Compound & System & Functional & Highest ν_harm [cm^-1] \\
\hline
[Sc(NH3)(OH)(H2O)4]²⁺ dissolved in water & singlet state, octahedral geometry & B3LYP-D4/C-PCM with no outer waters & 3888 \\
aqueous-phase [Fe(C3H11N2)(OH)(H2O)4]3+ & octahedral, sextet, ligand bound by 1 amine N, protonated at amine N; ligand, in any protonation state: 1,3-diaminopropane & B3LYP-D4/C-PCM with no outer waters & 3814 \\
aqueous [Sc(OH)3(H2O)3] & distorted octahedral, singlet & B3LYP-D4/C-PCM with no outer waters & 3838 \\
aqueous species Cu(CH4N2O)(H2O)2⁺ & distorted T-shaped, singlet, ligand bound by 1 carbonyl O; ligand, in any protonation state: urea & B3LYP-D4/C-PCM with no outer waters & 3836 \\
aqueous [OsO4(OH)2]²⁻ & distorted octahedral, singlet & B3LYP-D4/C-PCM with no outer waters & 3794 \\
neutral complex [Sb(OH)3] in water & trigonal-pyramidal geometry, singlet state & B3LYP-D4/C-PCM with no outer waters & 3773 \\
aqueous species Mn(C2H3O2)(H2O)4⁺ & distorted octahedral, sextet, ligand bound by 2 carboxyl O; ligand, in any protonation state: acetate & B3LYP-D4/C-PCM with no outer waters & 3831 \\
neutral complex [Ce(OH)3(H2O)3] in water & spin-1/2, in a distorted octahedral environment & B3LYP-D4/C-PCM with no outer waters & 3869 \\
neutral complex [Zn(C4H4O6)(H2O)5] in water & octahedral, singlet, ligand bound by 1 carboxyl O, protonated at alcohol O ×2; ligand, in any protonation state: L-tartrate & B3LYP-D4/C-PCM with no outer waters & 3828 \\
monoanion [Si(C2O4)2(OH)(H2O)]⁻ in water solution & octahedral, singlet, ligand bound by 4 carboxyl O; ligand, in any protonation state: oxalate & B3LYP-D4/C-PCM with no outer waters & 3826 \\
monoanion [Ag(S2O3)(H2O)]⁻ in water solution & linear, singlet, ligand bound by 1 S; ligand, in any protonation state: thiosulfate & B3LYP-D4/C-PCM with no outer waters & 3817 \\
aqueous [Ru(OH)2(H2O)4] & distorted octahedral, singlet & B3LYP-D4/C-PCM with no outer waters & 3802 \\
neutral complex [Sn(SO4)(H2O)3] in water & distorted seesaw, singlet, ligand bound by 1 sulfuryl O; ligand, in any protonation state: sulfate & B3LYP-D4/C-PCM with no outer waters & 3818 \\
monoanion [HfCl(OH)4(H2O)]⁻ in water solution & singlet state, octahedral geometry & B3LYP-D4/C-PCM with no outer waters & 3845 \\
[Fe(C2H3O2)(H2O)5]²⁺ dissolved in water & octahedral, sextet, ligand bound by 1 carboxyl O; ligand, in any protonation state: acetate & B3LYP-D4/C-PCM with no outer waters & 3803 \\
aqueous species Cu(C2H3N3)(H2O)2⁺ & distorted T-shaped, singlet, ligand bound by 1 ring N, protonated at ring N; ligand, in any protonation state: 1,2,4-triazole & B3LYP-D4/C-PCM with no outer waters & 3837 \\